| crystal | space group | method | average volume per atom [A^3/atom] |
|---|---|---|---|
| Li4Ni3F12 | R-3, rhombohedral | r2SCAN+U | 9.9 |
| Pt2Ag2Au5In3 | P4/mmm, tetragonal | r2SCAN | 17.8 |